compound	space group	theory	result
Cs3ScSb2	Ibam	r2SCAN+rVV10	me*[100] 0.60 m_0; electron effective mass along the b axis 0.89 m_0; electron effective mass along [001] 1.1 m_0
V10Mn	C2/m	r²SCAN	V 3d PDOS at EF (states/eV/V atom) 1.16; Mn 3d PDOS at EF (states/eV/Mn atom) 0.59
K2CeTbTe4	P2/m	r2SCAN+rVV10 shifted to the HSE06 gap	refractive index n for 589 nm light polarised normal to (001) 2.39; refractive index for 589 nm light polarised parallel to the b-axis 2.61; refractive index na at 589 nm 2.62
Cu(HSeO3)2·2H2O	P21/c	r2SCAN+rVV10	b-axis hole effective mass 13 m_0; hole effective mass at 2° from the c* axis 16 m_0; valence-band hole effective mass at an angle of 2° to a 34 m_0
SrNiBi3	Pmn21	r2SCAN+rVV10	interband contribution to ε2 at 0.5 eV 77; interband contribution to ε2 at 0.75 eV 43; interband contribution to ε2 at 1 eV 37; interband contribution to ε2 at 1.25 eV 32; interband contribution to ε2 at 1.5 eV 24; interband contribution to ε2 at 2 eV 20
CaSnN2	Pna21	r²SCAN	average atomic basin volume of calcium from Bader analysis 13.4 Å³; average atomic basin volume of tin from Bader analysis 15.2 Å³; average atomic basin volume of nitrogen from Bader analysis 18.7 Å³
HfTa4Ir5	P4/mmm	r²SCAN	formation energy per atom -0.7 eV atom⁻¹
SrPtZn	Pnma	r²SCAN	interband contribution to ε2 at 0.5 eV 24; interband contribution to ε2 at 0.75 eV 35; interband contribution to ε2 at 1 eV 26; interband contribution to ε2 at 1.25 eV 20; interband contribution to ε2 at 1.5 eV 17; interband contribution to ε2 at 2 eV 19